With DFT-HSE06, we obtain for Ca2LuAu7P3 (I-4m2, tetragonal) a computed band gap of 0.00 eV.
Calculations on CuAu-ordered Ga2PAs with DFT-HSE06 yield a computed band gap of 1.79 eV. Experiment gives GaP0.5As0.5 (alloy, F-43m) a band gap of 2.05 eV.
With DFT-r2SCAN, we obtain for MoGaO2 (R-3m) a computed band gap of 0.00 eV.
With rVV10, we obtain for FePdAs (P4/nmm, tetragonal) (keeping the FePdP lattice) a computed band gap of 0.00 eV.
With HSEsol, we obtain for MgHgGe2P4 (I-4) a computed band gap of 1.73 eV.
Calculations on Mo2NbSnS8 (Amm2, orthorhombic) (uniaxial strain ε = -2.4% along [001]) with HSE06+D3(BJ) yield a computed band gap of 0.00 eV.
With DFT-r2SCAN, we obtain for Fe6Co (R-3m, rhombohedral) (under 3 GPa pressure) a computed band gap of 0.00 eV.
With DFT-PBEsol, we obtain for NbCo4Al3 (I4/mmm, tetragonal) (under biaxial strain of +2% in the (001) plane, other dimensions fixed) a computed band gap of 0.00 eV.
With PBEsol0, we obtain for C4Te6 (P21/c) a computed band gap of 1.57 eV.
Calculations on GeSn3TeSe3 (Amm2) with DFT-HSE06 yield a computed band gap of 0.00 eV.
With DFT (LDA), we obtain for Al6N2P3As (P3m1, trigonal) ((0001) plane strained biaxially by +1%) a computed band gap of 0.00 eV.
Calculations on MnIr3 (I4/mmm, tetragonal) (spiral order, spins rotating in 120° steps) with DFT-HSE06 yield a computed band gap of 0.00 eV.
Calculations on Ca2La2Pd2CuAg (Cm, monoclinic) (under 1 GPa pressure) with DFT-HSE06 yield a computed band gap of 0.00 eV.
Calculations on a 2D sheet of SnCdSe2 with HSE06@PBE yield a computed band gap of 1.24 eV.
Calculations on TiTe3 (P4/mmm) with r2SCAN+SOC yield a computed band gap of 0.00 eV.
With DFT-PBEsol, we obtain for Al7N3P3As (Imm2) (on the lattice of Ga7N3P3As) a computed band gap of 0.00 eV.
Calculations on Pb6SSeTe4 (Cm, monoclinic) ((100) plane strained biaxially by -3%) with SCAN+rVV10 yield a computed band gap of 0.66 eV.
With M06-SX, we obtain for CdGaSbSe (R3m, rhombohedral) a computed band gap of 0.94 eV.
With LDA (VWN), we obtain for SiBi4Se7 (P-3m1, trigonal) ((0001) plane strained biaxially by -4.5%) a computed band gap of 0.31 eV.
With M06-SX, we obtain for Cu2HgSnSe4 (Fmm2) a computed band gap of 0.55 eV. In experiments on Cu2HgSnSe4 (stannite, I-42m), the band gap is 0.17 eV (300 K, direct).
With LAK, we obtain for Ti2NbCo4Ge4 (Immm) (+1.5% biaxial strain in the (010) plane) a computed band gap of 0.00 eV.
With evGW0@r2SCAN, we obtain for Pb2HfSnO6 (P4/mmm, tetragonal) a computed band gap of 2.68 eV.
With B3LYP, we obtain for Pb4CdSeTe4 (I4/mmm, tetragonal) a computed band gap of 1.17 eV.
Calculations on GePBr (P6_3mc, hexagonal) (under 2 GPa pressure) with HSEsol yield a computed band gap of 0.53 eV.